At the PBEsol+DMFT level, monoclinic Co3Cu3Ni2 (space group P2/m) shows a computed Eg of 0.00 eV. According to HSE, orthorhombic NiPdPtSi2 (space group Pmc21) has a density of states within about 0.4 eV of the Fermi energy of 0.113 states/eV per atom, a polycrystalline shear modulus in the Voigt-Reuss-Hill approximation of 53.80 GPa, a polycrystalline Young's modulus (Hill) of 148.2 GPa, a maximum phonon frequency at Γ (simulation cell) of 437.5 cm^-1, a Poisson's ratio (Voigt–Reuss–Hill average) of 0.377 and a longitudinal sound speed in the polycrystalline material of 5.092 km/s.